Calculated properties

Crystal & Theory & Shortest nearest-neighbour distance across the interface [angstrom] \\
\hline
Fm-3m SrTe(100) on F-43m BAs(100) & r2SCAN+rVV10 & 2.77 \\